First-principles data

With ωB97M-V/C-PCM//B3LYP-D4, we obtain for HF2⁻-mediated cleavage of the Si-O bond of Si(OH)3-OH in water (2 further explicit waters, etchant at 1 mol/L, associative path) (remark: this method missed its lab check) a ΔG‡(25 °C, largest rise from reactants or any earlier minimum) of 43.2 kJ mol⁻¹ and a log₁₀(k_TST/s⁻¹) per bond (25 °C, [etchant] = 1 M) of 5.2.
With LC-ωPBE-D3(BJ)/SMD//B3LYP-D4, we obtain for the aqueous cleavage of the Si-O bond of Si(OH)3-OPO(OH)2 (a cluster model of phosphosilicate glass) by HF with HCl (3 further explicit waters, etchant at 1 mol/L, its parts already together, an alternative to the lowest path found, associative path) (remark: this method missed its lab check) a ΔG‡(25 °C, largest rise from reactants or any earlier minimum) of 50.7 kJ mol⁻¹.